With r²SCAN, we obtain for a neutral Co vacancy in IrCoF6 (R-3, #148) (32-atom cell) an average outward relaxation of the first-neighbor shell around the defect of 0.104 Å and a largest host-atom relaxation distance of 0.113 Å.